Calculated properties

According to LDA on r2SCAN+rVV10 geometries, a slab model of the tetragonal HfO2 (101) surface (P42/nmc, free-standing, 6 cation layers) (orientation referred to a 3.6 Å × 3.6 Å × 5.2 Å cell, uncovered faces, each 45 Å² cell containing 2 Sc in place of central-layer Hf plus 1 O vacancy) (remark: not checked against measurements; includes the doped film's leaving its phase) has a solution energy (taking up bixbyite Sc2O3 and giving off monoclinic HfO2) of -0.075 eV per Sc and a vacuum-level step change abs(ΔE_vac(doped) − ΔE_vac(undoped)) of 0.20 eV.